First-principles data

Task: estimate the r2SCAN+rVV10//rev-vdW-DF2 result for the reaction HI* → H* + I* on Al/Ni-terminated NiAl(110) precovered with 10.7 O per nm² (supercell area of 0.94 nm²) (remark: not checked against measurements; the surface itself rearranges; an adsorbed state may be short-lived).
Answer: reaction energy for separately adsorbed reactants and products -1.74 eV

Task: estimate the DFT (r2SCAN) result for an O atom (neighbours Ga at 1.85 Å (which has 4 O), Ga at 1.86 Å (3 O), Ga at 1.95 Å (5 O); 2.91 Å from the defect) at an O vacancy holding one H (charge +1; as H on metal; the missing O was bonded to 3 Ga; nearest metals Ga at 1.7 Å, Ga at 2.5 Å, Ga at 2.6 Å, Ga at 3.6 Å and Ga at 3.6 Å) in amorphous form of Ga2O3 (remark: not checked against measurements; a learned potential made the glass; includes a lasting rearrangement of the glass; without the cell's charged background, about 0.2 eV higher per unit of positive charge; with the core hole its sign may differ).
Answer: initial-state O 1s core-level binding energy shift relative to the O average in the defect-free film 0.23 eV and initial-state O 1s core-level binding energy shift relative to the same atom in the defect-free structure -0.29 eV

Q: What does ωB97M-V//ωB97X-D3(BJ) give for gaseous Sb(CF3) (name: (trifluoromethyl)antimony)?
A: The E(cation//cation) − E(cation//neutral) is -0.20 eV and the energy change of the anion on relaxation from the neutral geometry is -0.08 eV.

Task: estimate the r2SCAN-D4//ωB97X-D3(BJ) result for the oxidative addition reaction Pt(CH3)2(CO) + NH3 → PtH(CH3)2(NH2)(CO) in the gas phase (remark: the same calculation in ωB97M-V missed its lab check on activation energies).
Answer: enthalpy barrier at 298 K with respect to the free reactants on the singlet potential energy surface 77.9 kJ mol⁻¹

Task: estimate the r2SCAN with semicore states result for an O atom (bonded to 3 Ga at 1.81 to 1.97 Å) in amorphous oxide of Ga and Zn in the atomic ratio 2:1 (sample 2, generated by quenching, no defect introduced) (remark: such values missed their lab check; a learned potential made the glass).
Answer: C_Q(¹⁷O) 4.64 MHz

Task: estimate the RPBE result for a Si dangling bond (backed by two C and one N) near the interface of nitrided SiO2 on 4H-SiC(11-20) (0.6 Å into the 4H-SiC from interface 1, total charge 0, reaction: Si-F + H2O → Si-OH + HF) (remark: one path at one site in one model; an end point may not be fully relaxed; not checked against measurements).
Answer: energy at the top of the reaction barrier, taking the isolated uncharged passivated site plus H2O in vacuum as zero 2.28 eV and FS energy vs. lone neutral passivated center and H2O(g) 1.92 eV

Q: What does DFT (PBEsol) give for Cu80N20 with an amorphous structure (melt-quench model) (remark: some light atoms bonded to each other; partly a metal with trapped N2 molecules; its elements have begun to separate, so it may depend on the cell's size; not fully relaxed; a learned potential made the glass)?
A: The density of states at the Fermi energy N(EF) is 0.27 states/(eV atom).

Task: estimate the LAK with a full core hole on r2SCAN geometries result for an O atom (neighbours Ga at 1.80 Å (which has 4 O), Zn at 1.91 Å (4 O), Zn at 1.95 Å (4 O)) in amorphous In-Ga-Zn oxide (In:Ga:Zn = 1:1:2) (defect-free, quenched sample 4, 1 eV broadening, energy scale calibrated to ZnO's measured peak) (remark: not checked against measurements; a learned potential made the glass).
Answer: O K-edge absorption cross section at the 1st of 2 peaks 1.02 Mb and σ_peak (O K-edge, 2nd of 2 peaks) 0.52 Mb

Q: What does HSE06 ΔSCF on r2SCAN+rVV10 geometries give for an S atom (bonded to 2 H, and to Al of the surface; donating an H bond to O) of intact adsorbed H2S on clean α-Al2O3(0001) surface (surface coverage 0.73 nm⁻²) (remark: not checked against measurements; at best metastable, as a reacted form is lower)?
A: The S 2p3/2 CLS relative to S coordinated to 2 H in an isolated H2S molecule is -0.14 eV.

Q: What does LAK on r2SCAN geometries give for a Ga atom (bonded to 5 O at 1.85 to 2.12 Å) in amorphous oxide with a metal composition of In:Ga:Zn = 2:2:1 (sample 4, generated by quenching, no defect introduced) (remark: such values missed their lab check; a learned potential made the glass)?
A: The ⁷¹Ga quadrupole coupling C_Q (eQV_zz/h) is -14.0 MHz.

Task: estimate the DFT (PBEsol) result for In/Ta-codoped ZrO2 in the antipolar Pbca phase, 12.5 cation% In and 12.5 cation% Ta (fully relaxed, single Zr24In4Ta4O64 SQS) (remark: not checked against measurements).
Answer: pseudocubic short-axis length 5.011 Å, bpc (apc ≤ bpc ≤ cpc) 5.068 Å and longest pseudocubic axis 5.235 Å

Task: estimate the r2SCAN+rVV10//rev-vdW-DF2 result for the reaction cyclo[C(CH2CH3)(SiI3)CHCHCHCH]* → cyclo[C(CH2CH3)(SiI2)CHCHCHCH]* + I* on Si-terminated NiSi2(111) (remark: not checked against measurements).
Answer: reaction energy for separately adsorbed reactants and products -1.37 eV